Calculated properties

C15H17O4P (P21, no. 4) / r2SCAN+rVV10 shifted to the HSE06 gap / n(0): 1.72 / ε∞: 2.97 / real refractive index (589 nm): 1.77 / long-wavelength birefringence: 0.148 / birefringence at 589 nm: 0.174 / Abbe's number: 19
CsCeS2 (P63/mmc, no. 194) / r2SCAN+rVV10 shifted to the HSE06 gap / n(0): 2.02 / ε∞: 4.07 / real refractive index (589 nm): 2.08 / long-wavelength birefringence: 0.070 / birefringence at 589 nm: 0.085 / Abbe's number: 20
Na2CuAlAs2 (Ibam, no. 72) / r2SCAN shifted to the HSE06 gap / n(0): 2.99 / ε∞: 8.95 / real refractive index (589 nm): 3.55 / long-wavelength birefringence: 0.250 / birefringence at 589 nm: 0.364 / direct absorption onset at α = 1 μm⁻¹: 1.75 eV
K3Tl2AcO6 (C2/m, no. 12) / r2SCAN shifted to the HSE06 gap / n(0): 2.05 / ε∞: 4.19 / real refractive index (589 nm): 2.17 / long-wavelength birefringence: 0.129 / birefringence at 589 nm: 0.159 / direct absorption onset at α = 1 μm⁻¹: 2.46 eV
Rb2HfBr2F4 (I4/mmm) / r2SCAN+rVV10 shifted to the HSE06 gap / n(0): 1.58 / ε∞: 2.48 / real refractive index (589 nm): 1.59 / long-wavelength birefringence: 0.097 / birefringence at 589 nm: 0.108 / Abbe's number: 45
C13H19BO3 (P-1, no. 2) / r2SCAN+rVV10 shifted to the HSE06 gap / n(0): 1.68 / ε∞: 2.81 / real refractive index (589 nm): 1.71 / long-wavelength birefringence: 0.225 / birefringence at 589 nm: 0.254 / Abbe's number: 30
queitite (Pb4Zn2Si3O11(SO4)) / r2SCAN shifted to the HSE06 gap+SOC / n(0): 1.90 / ε∞: 3.61 / real refractive index (589 nm): 1.94 / long-wavelength birefringence: 0.007 / birefringence at 589 nm: 0.006 / Abbe's number: 30 [experiment: refractive index = 1.901 (queitite, at 589 nm, middle principal value)]
Fr2TlAsCl6 (Fm-3m) / r2SCAN shifted to the HSE06 gap+SOC / n(0): 2.20 / ε∞: 4.85 / real refractive index (589 nm): 2.50 / direct absorption onset at α = 1 μm⁻¹: 1.57 eV / calculated excess of the optical onset over the energy gap: 0.15 eV / direct absorption onset at α = 10 μm⁻¹: 2.62 eV
Na2NpF6 (C2) / r2SCAN shifted to the HSE06 gap / n(0): 1.53 / ε∞: 2.35 / real refractive index (589 nm): 1.55 / long-wavelength birefringence: 0.013 / birefringence at 589 nm: 0.014 / Abbe's number: 65
La2ScCrSe6 (P21/c) / r2SCAN shifted to the HSE06 gap / n(0): 3.01 / ε∞: 9.07 / real refractive index (589 nm): 3.30 / long-wavelength birefringence: 0.114 / birefringence at 589 nm: 0.171 / direct absorption onset at α = 1 μm⁻¹: 1.42 eV
LiTlFeCl5 (C2/c) / r2SCAN+U+rVV10 shifted to the HSE06 gap / n(0): 1.89 / ε∞: 3.57 / real refractive index (589 nm): 1.99 / long-wavelength birefringence: 0.039 / birefringence at 589 nm: 0.050 / direct absorption onset at α = 1 μm⁻¹: 2.72 eV
Mn2HfSe4 (P4122, no. 91) / r2SCAN shifted to the HSE06 gap / n(0): 2.82 / ε∞: 7.94 / real refractive index (589 nm): 3.30 / long-wavelength birefringence: 0.011 / birefringence at 589 nm: 0.016 / direct absorption onset at α = 1 μm⁻¹: 1.95 eV
Fr2P2S6 (Immm) / r2SCAN+rVV10 shifted to the HSE06 gap / n(0): 2.01 / ε∞: 4.03 / real refractive index (589 nm): 2.08 / long-wavelength birefringence: 0.172 / birefringence at 589 nm: 0.207 / Abbe's number: 17
V2MoO8 (Cm, no. 8) / r2SCAN+rVV10 shifted to the HSE06 gap / n(0): 2.36 / ε∞: 5.57 / real refractive index (589 nm): 2.52 / long-wavelength birefringence: 0.156 / birefringence at 589 nm: 0.251 / direct absorption onset at α = 1 μm⁻¹: 2.81 eV
K2TiGeS5 (Cmc21, no. 36) / r2SCAN+rVV10 shifted to the HSE06 gap / n(0): 2.32 / ε∞: 5.36 / real refractive index (589 nm): 2.53 / long-wavelength birefringence: 0.154 / birefringence at 589 nm: 0.299 / direct absorption onset at α = 1 μm⁻¹: 2.57 eV
TaMnFeSi (F-43m, no. 216) / r2SCAN shifted to the HSE06 gap / n(0): 4.42 / ε∞: 19.5 / real refractive index (589 nm): 5.48 / direct absorption onset at α = 1 μm⁻¹: 2.02 eV / calculated excess of the optical onset over the energy gap: 0.74 eV / direct absorption onset at α = 10 μm⁻¹: 2.29 eV
NaLiMgSi (F-43m, no. 216) / r2SCAN shifted to the HSE06 gap / n(0): 3.69 / ε∞: 13.6 / real refractive index (589 nm): 5.46 / direct absorption onset at α = 1 μm⁻¹: 1.88 eV / calculated excess of the optical onset over the energy gap: 1.47 eV / direct absorption onset at α = 10 μm⁻¹: 2.10 eV
CdPd(CN)6 (Fm-3m) / r2SCAN shifted to the HSE06 gap / n(0): 1.55 / ε∞: 2.41 / real refractive index (589 nm): 1.58 / Abbe's number: 33 / direct absorption onset at α = 1 μm⁻¹: 5.97 eV / calculated excess of the optical onset over the energy gap: 0.17 eV
KTi2Cl6 (C2/m) / r2SCAN+U+rVV10 shifted to the HSE06 gap / n(0): 2.12 / ε∞: 4.48 / real refractive index (589 nm): 1.61 / long-wavelength birefringence: 0.920 / birefringence at 589 nm: 0.636 / direct absorption onset at α = 1 μm⁻¹: 0.98 eV
Ba2Sr5B4S13 (C2/c, no. 15) / r2SCAN shifted to the HSE06 gap / n(0): 2.14 / ε∞: 4.57 / real refractive index (589 nm): 2.22 / long-wavelength birefringence: 0.060 / birefringence at 589 nm: 0.065 / Abbe's number: 18
CuSn2TeS3 (R-3m) / r2SCAN+rVV10 shifted to the HSE06 gap / n(0): 3.31 / ε∞: 10.9 / real refractive index (589 nm): 3.40 / long-wavelength birefringence: 0.232 / birefringence at 589 nm: 0.147 / direct absorption onset at α = 1 μm⁻¹: 1.16 eV
C7H7N3 (Pca21, no. 29) / r2SCAN+rVV10 shifted to the HSE06 gap / n(0): 1.89 / ε∞: 3.59 / real refractive index (589 nm): 2.00 / long-wavelength birefringence: 0.525 / birefringence at 589 nm: 0.649 / Abbe's number: 10
KAu(SO4)2 (P-1) / r2SCAN shifted to the HSE06 gap / n(0): 1.85 / ε∞: 3.41 / real refractive index (589 nm): 1.92 / long-wavelength birefringence: 0.367 / birefringence at 589 nm: 0.463 / Abbe's number: 14
Na2PmSmS4 (P2/m, no. 10) / r2SCAN shifted to the HSE06 gap / n(0): 2.24 / ε∞: 5.01 / real refractive index (589 nm): 2.36 / long-wavelength birefringence: 0.123 / birefringence at 589 nm: 0.153 / Abbe's number: 14